[rigid-ion Morse (force field)] GeSnO₄ in Pmn2₁, no. 31: mean atomic volume = 10.6 A^3/atom
[r2SCAN] Th4As3PTe4 in I-42m: mean atomic volume = 27.4 A^3/atom